{"formula": "Ti2O3", "sg": "C2/m", "xc": "HSE06 hybrid DFT", "sizes of the largest moments within atomic spheres (Ti) [μB]": 0.66}
{"formula": "Ag3MgAs2O8", "sg": "P1, no. 1", "xc": "HSE06 hybrid DFT", "sizes of the largest moments within atomic spheres (Ag) [μB]": 0.50, "sizes of the largest moments within atomic spheres (O) [μB]": 0.12}
{"formula": "CrLi5Cl8", "sg": "Cmmm, no. 65", "xc": "HSE06 hybrid DFT", "sizes of the largest moments within atomic spheres (Cr) [μB]": 2.78}
{"formula": "MoVCsF6", "sg": "Imma, no. 74", "xc": "HSE06 hybrid DFT", "sizes of the largest moments within atomic spheres (V) [μB]": 2.25, "sizes of the largest moments within atomic spheres (Mo) [μB]": 1.74}
{"formula": "CuAg2F6", "sg": "P2_1/c, no. 14", "xc": "HSE06 hybrid DFT", "sizes of the largest moments within atomic spheres (Cu) [μB]": 0.82, "sizes of the largest moments within atomic spheres (Ag) [μB]": 0.62, "sizes of the largest moments within atomic spheres (F) [μB]": 0.16}
{"formula": "CuK2Si4O10", "sg": "P2_1/m, no. 11", "xc": "HSE06 hybrid DFT", "sizes of the largest moments within atomic spheres (Cu) [μB]": 0.77}
{"formula": "OsHfK2O6", "sg": "Fm-3m, no. 225", "xc": "HSE06 hybrid DFT", "sizes of the largest moments within atomic spheres (Os) [μB]": 0.86}
{"formula": "Sc2BiBa3O9", "sg": "P-3m1, no. 164", "xc": "HSE06 hybrid DFT", "sizes of the largest moments within atomic spheres (O) [μB]": 0.30}
{"formula": "Tc2RbCs3O8", "sg": "C2/m, no. 12", "xc": "HSE06 hybrid DFT", "sizes of the largest moments within atomic spheres (Tc) [μB]": 0.42}
{"formula": "V3Ti2Cu15S20", "sg": "P-42m, no. 111", "xc": "HSE06 hybrid DFT", "sizes of the largest moments within atomic spheres (Cu) [μB]": 0.16, "sizes of the largest moments within atomic spheres (S) [μB]": 0.11}
{"formula": "ZrTi2Te4", "sg": "C2/m", "xc": "HSE06 hybrid DFT", "sizes of the largest moments within atomic spheres (Ti) [μB]": 0.88, "sizes of the largest moments within atomic spheres (Zr) [μB]": 0.33}
{"formula": "Nb7O13", "sg": "P-1", "xc": "HSE06 hybrid DFT", "sizes of the largest moments within atomic spheres (Nb) [μB]": 0.49}
{"formula": "KFeSe2O8", "sg": "C2/m, no. 12", "xc": "HSE06 hybrid DFT", "sizes of the largest moments within atomic spheres (Fe) [μB]": 4.07}
{"formula": "Mn3BrCl7", "sg": "P3m1, no. 156", "xc": "HSE06 hybrid DFT", "sizes of the largest moments within atomic spheres (Mn) [μB]": 4.08, "sizes of the largest moments within atomic spheres (Cl) [μB]": 0.12, "sizes of the largest moments within atomic spheres (Br) [μB]": 0.11}
{"formula": "Fe3CaF9", "sg": "P2_1/m, no. 11", "xc": "HSE06 hybrid DFT", "sizes of the largest moments within atomic spheres (Fe) [μB]": 4.09}
{"formula": "BaSr2Mn2Si4O14", "sg": "C2", "xc": "HSE06 hybrid DFT", "sizes of the largest moments within atomic spheres (Mn) [μB]": 3.32}